DFT results

- Ga3AlN4 in P-43m: GFN1-xTB (tight binding) lowest q = 0 optical phonon frequency ν_opt (minus sign if imaginary) 120.6 cm⁻¹
- Mg2TiO4 (magnesium orthotitanate) in P4122, -3% biaxial strain in the (001) plane: r²SCAN hole effective mass (harmonic mean over directions) 1.855 m_0
- InBNAs in P3m1: GGA-PBE theoretical energy gap 0.00 eV
- Ta2WMoC4 in Amm2: r²SCAN+SOC mean density of states in a window of roughly ±0.2 eV centred on EF 0.597 states/eV per atom
- NiTiO2Br2, sheet: WC net magnetization 0.33 μB per atom
- LiMo3Se6 in P-3m1: GGA-PBE mean density of states in a window of roughly ±0.2 eV centred on EF 0.533 states/eV per atom
- TaZr2N3 in I4/mmm: PET-OMat-S (machine-learned potential) Hill shear modulus 108.8 GPa, Young's modulus E in the Hill approximation 286.9 GPa, elastic stiffness c11 414.8 GPa, elastic stiffness c12 267.7 GPa, elastic stiffness c13 131.6 GPa, elastic stiffness c33 483.4 GPa
- Al4TeSeS2 in P3m1, +1% biaxial strain in the (0001) plane: GW (G0W0@PBE) theoretical energy gap 1.53 eV
- SnMoN2Br2 in P-6m2: MACE-MPA-0 (machine-learned potential) formation enthalpy -0.04 eV/atom
- Cu2OS in P21/m: GGA-PBEsol formation enthalpy -0.31 eV/atom
- Mn6ZnGeC2 in P4/mmm: GGA-PBEsol elastic stiffness c13 86.96 GPa, elastic stiffness c33 347.2 GPa, elastic stiffness c44 68.91 GPa, maximum local spin moment 2.116 Bohr magnetons
- K2NiCl4 in P4/mmm: r²SCAN (remark: doubtful) hole effective mass (harmonic mean over directions) 5.416 m_0